Calculated properties

At the HSE06 hybrid DFT level, the (B$_{Ge}$ + V$_{Si}$) complex in zinc blende Si$_{0.5}$Ge$_{0.5}$ (an ordered alloy, charge -1, spin 1, about C3v symmetry, nucleus: Si with 4 Ge at 2.40 to 2.42 Å, 2.42 Å from the atom with the most spin, mean of 3 alike) (remark: the ground state is unsure) shows a ∫(ρ↑ − ρ↓) dV over the atom's Voronoi cell of 0.029 electrons, a N$_s$↑ − N$_s$↓ in the atom's PAW sphere of 0.001 electrons, a N$_p$↑ − N$_p$↓ in the atom's PAW sphere of 0.005 electrons and an atomic d spin population ρ$_d$ (PAW sphere) of 0.002 electrons. At the harmonic transition-state theory on rev-vdW-DF2 level, the reaction Ru(acac)3* → Ru(CH3C(O)CHC(CH2)O)(acac)2* + H* on Ru(0001) precovered with 3.8 NH per nm² (1.59 nm² cell, acac: acetylacetonate) (remark: this method missed its lab check on clean surfaces' barriers; any barrier to entering the layer is left out; may be too fast, as any rise to the separated fragments isn't counted) shows a log10 of the reactive sticking probability at 300 °C, assuming no blocking by the layer of 0.0. At the r2SCAN ΔSCF level, a metal with a share of the trapped electrons at an O vacancy holding one H (charge -1; with two electrons trapped on metals) in amorphous InGaZnO$_4$ generated with a cooling rate of 270 K/ps (remark: not checked against measurements; a learned potential made the glass; without the cell's charged background, about 0.2 eV higher per unit of positive charge; most sites may ionize in a larger cell; some sites aren't minima in HSE06; most sites include a lasting rearrangement of the glass; most sites are probably less stable than at charge +1) shows a ΔE$_B$(In 3d) relative to the In average in the defect-free film (mean of 25 sites where the atom is In) of -0.36 eV, a ΔE$_B$(In 3d) relative to the In average in the defect-free film (minimum of 25 In sites) of -0.99 eV, a highest In 3d core-level shift among 25 In sites, relative to the mean In 3d binding energy of the defect-free film of 0.43 eV, an avg. ΔBE(In 3d) (9 sites bonded to 3 O, vs. mean In BE of the defect-free film) of -0.35 eV, an avg. ΔBE(In 3d) (8 sites bonded to 4 O, vs. mean In BE of the defect-free film) of -0.45 eV and an avg. ΔBE(In 3d) (6 sites bonded to 5 O, vs. mean In BE of the defect-free film) of -0.43 eV. According to rev-vdW-DF2//r2SCAN+rVV10, HfCl4 adsorbed on a full inhibitor layer of aniline (bound by aniline → aniline*; 1.8 per nm²), less one molecule per cell, on Pt(111) (clean surface) (1.67 nm² cell) (remark: not checked against measurements) has an E$_{ads}$ of the molecule (negative = bound) of -2.22 eV.